Computed values

amorphous Si64Ca20Y16 oxide
functional: r2SCAN with HSE06's shift
remark: a learned potential made the glass
calculated Tauc-plot optical bandgap: 6.51 eV
refractive index n at λ = 633 nm: 1.633

amorphous As48Ga14Se38
functional: r2SCAN with HSE06's shift
remark: a learned potential made the glass
refractive index n at λ = 1550 nm: 3.209

amorphous In62Mg29Ga9 oxide
functional: r2SCAN with HSE06's shift
remark: a learned potential made the glass
refractive index n at λ = 633 nm: 2.013

glassy La0.84Zr0.16O0.647N0.622
functional: r2SCAN with HSE06's shift
remark: a learned potential made the glass
calculated Tauc-plot optical bandgap: 2.60 eV
refractive index n at λ = 633 nm: 2.482

amorphous Ge50Sn11S39
functional: r2SCAN with HSE06's shift
remark: a learned potential made the glass
refractive index n at λ = 1550 nm: 3.859

glassy Si0.91Al0.09O0.602N0.902
functional: r2SCAN meta-GGA
remark: a learned potential made the glass
dielectric constant κ (static): 7.33

amorphous As31Se40Te29
functional: r2SCAN+rVV10
remark: a learned potential made the glass
material density: 4.869 g/cm^3
E-modulus: 15.1 GPa
average coordination number: 2.37
mean bond length: 2.533 Å
formation energy E_f: 0.0244 eV/atom

amorphous As33Ag20Se47
functional: r2SCAN with HSE06's shift
remark: a learned potential made the glass
refractive index n at λ = 1550 nm: 3.717

glassy 60Ta2O5-40La2O3 (mol%)
functional: r2SCAN with HSE06's shift
remark: a learned potential made the glass
calculated Tauc-plot optical bandgap: 4.96 eV
refractive index n at λ = 633 nm: 2.059

glassy 79.8SiO2-9.3Al2O3-10.9GeO2 (mol%)
functional: r2SCAN meta-GGA
remark: a learned potential made the glass
dielectric constant κ (static): 4.33

glassy Al0.37La0.37Hf0.26O1.268N0.241
functional: r2SCAN meta-GGA
remark: a learned potential made the glass
dielectric constant κ (static): 18.8

glassy 55ZrO2-39.2HfO2-5.8Sc2O3 (mol%)
functional: r2SCAN+rVV10
remark: a learned potential made the glass
material density: 6.785 g/cm^3
E-modulus: 138 GPa
average coordination number of the cations: 6.38
mean bond length: 2.114 Å
formation energy E_f: -3.70 eV/atom

glassy 60SiO2-24SrO-16CaO (mol%)
functional: r2SCAN+rVV10
remark: a learned potential made the glass
material density: 3.110 g/cm^3
E-modulus: 67.8 GPa
average coordination number of the cations: 5.00
mean bond length: 2.087 Å
formation energy E_f: -3.16 eV/atom

melt-quenched amorphous Co66B28W6
functional: r2SCAN meta-GGA
remark: a learned potential made the glass
material density: 9.214 g/cm^3
average coordination number: 12.0
mean bond length: 2.383 Å
formation energy E_f: 0.0133 eV/atom

glassy 45In2O3-33.3SiO2-13.3Al2O3-8.3Ga2O3 (mol%)
functional: r2SCAN meta-GGA
remark: a learned potential made the glass
dielectric constant κ (static): 11.6

glassy Sb23Ge14Te56Se7
functional: r2SCAN+rVV10
remark: a learned potential made the glass
material density: 5.587 g/cm^3
E-modulus: 20.6 GPa
average coordination number: 2.64
mean bond length: 2.765 Å
formation energy E_f: -0.00229 eV/atom

glassy 59HfO2-28BaO-13GeO2 (mol%)
functional: r2SCAN+rVV10
remark: a learned potential made the glass
material density: 7.287 g/cm^3
E-modulus: 84.8 GPa
average coordination number of the cations: 6.18
mean bond length: 2.297 Å
formation energy E_f: -3.36 eV/atom

glassy Ge25In7Se68
functional: r2SCAN with HSE06's shift
remark: a learned potential made the glass
refractive index n at λ = 1550 nm: 2.545

glassy Al0.75B0.25O1.167N0.222
functional: r2SCAN with HSE06's shift
remark: a learned potential made the glass
calculated Tauc-plot optical bandgap: 5.52 eV
refractive index n at λ = 633 nm: 1.707

glassy Si0.82Mg0.18O1.439N0.254
functional: r2SCAN with HSE06's shift
remark: a learned potential made the glass
calculated Tauc-plot optical bandgap: 5.95 eV
refractive index n at λ = 633 nm: 1.577

glassy Si0.63Sr0.21Y0.09Ca0.07O1.281N0.262
functional: r2SCAN+rVV10
remark: a learned potential made the glass
material density: 3.313 g/cm^3
E-modulus: 83.7 GPa
average coordination number of the cations: 4.92
mean bond length: 2.075 Å
formation energy E_f: -2.84 eV/atom

glassy 69.8ZrO2-26HfO2-4.2Ta2O5 (mol%)
functional: r2SCAN with HSE06's shift
remark: a learned potential made the glass
calculated Tauc-plot optical bandgap: 5.04 eV
refractive index n at λ = 633 nm: 2.188

glassy Al0.54Y0.32Sr0.14O1.187N0.162
functional: r2SCAN with HSE06's shift
remark: a learned potential made the glass
calculated Tauc-plot optical bandgap: 4.62 eV
refractive index n at λ = 633 nm: 1.855

glassy 62.1HfO2-24.2Y2O3-13.7SiO2 (mol%)
functional: r2SCAN meta-GGA
remark: a learned potential made the glass
dielectric constant κ (static): 17.0

glassy Ge29Te37Se28S6
functional: r2SCAN with HSE06's shift
remark: a learned potential made the glass; this method failed a lab check: Tauc gap, between like materials
calculated Tauc-plot optical bandgap: 0.934 eV

melt-quenched amorphous Fe63B14Co13Ta10
functional: r2SCAN meta-GGA
remark: a learned potential made the glass
material density: 9.089 g/cm^3
average coordination number: 12.4
mean bond length: 2.539 Å
formation energy E_f: 0.0327 eV/atom

glassy 71.8SiO2-25.6GeO2-2.6P2O5 (mol%)
functional: r2SCAN meta-GGA
remark: a learned potential made the glass
dielectric constant κ (static): 4.33

glassy 38.5Al2O3-46.2SiO2-15.4Ta2O5 (mol%)
functional: r2SCAN meta-GGA
remark: a learned potential made the glass
energy of formation: -3.001 eV/atom

glassy Si0.9Zr0.1O0.348N1.101
functional: r2SCAN with HSE06's shift
remark: a learned potential made the glass
calculated Tauc-plot optical bandgap: 3.63 eV
refractive index n at λ = 633 nm: 2.024

glassy Al0.54B0.46O1.265N0.156
functional: r2SCAN+rVV10
remark: a learned potential made the glass
material density: 2.651 g/cm^3
E-modulus: 106 GPa
average coordination number of the cations: 3.88
mean bond length: 1.665 Å
formation energy E_f: -2.68 eV/atom

glassy Ge36As16Te31Se17
functional: r2SCAN with HSE06's shift
remark: a learned potential made the glass
refractive index n at λ = 1550 nm: 3.928

glassy 71SnO2-29HfO2 (mol%)
functional: r2SCAN with HSE06's shift
remark: a learned potential made the glass
refractive index n at λ = 633 nm: 2.061